DFT results

## monoclinic Cu2Se3Si (Cc)
r2SCANh results
calculated least direct gap: 1.38 eV
calculated band gap with spin-orbit coupling: 1.36 eV
density: 5.25 g/cm³
energy above competing phases: -1 meV/atom
experiment: density = 5.15 g/cm³ (β, monoclinic)

## orthorhombic SbScTe3 (Fddd)
HSE results
calculated least direct gap: 1.00 eV
density: 5.56 g/cm³
energy above competing phases: 32 meV/atom

## monoclinic Ca2Ge2N6Sr3 (C2/c)
HSE results
calculated least direct gap: 2.94 eV
density: 4.46 g/cm³
energy above competing phases: -22 meV/atom

## hexagonal SrZnOS (strontium zinc oxysulfide) (P63mc)
r²SCAN results
calculated least direct gap: 3.13 eV

## monoclinic AlLu3O9SiYb (P21/c)
HSE results
calculated least direct gap: 1.52 eV

## B3ON2F (Cm)
HSE results
calculated least direct gap: 6.55 eV

## rhombohedral Zn2GeO4 (zinc germanate) (R-3)
HSE results
calculated least direct gap: 4.07 eV
experiment: band gap = 4.68 eV

## tetragonal GeO6TiV (P-421m)
r2SCAN+U results
calculated least direct gap: 1.52 eV

## tetragonal Al4As2GeSe (I-4)
HSE results
calculated least direct gap: 1.75 eV

## monoclinic Bi3F9O6Y4 (Pc)
HSE results
calculated least direct gap: 4.67 eV

## LiCuSe (F-43m)
HSE results
calculated least direct gap: 1.77 eV

## Be3WN4 (Pmn21)
HSE results
calculated least direct gap: 4.54 eV
calculated band gap with spin-orbit coupling: 4.13 eV
density: 6.27 g/cm³
energy above competing phases: 47 meV/atom